Calculated properties

| formula | space group | case | functional | density of states within about 0.4 eV of the Fermi level [states/eV per atom] |
|---|---|---|---|---|
| Mg2PtPd | Cmmm | Au substituting for Pt, 1 in 8 | MN15-L | 0.273 |